First-principles data

At the optB88-vdW level, Al2AsSb (Cm) shows an atomic volume of 26.8 A^3/atom.
At the MACE-MPA-0 (machine-learned potential) level, zinc-blende magnesium selenide (F-43m, #216) shows an atomic volume of 27.1 A^3/atom.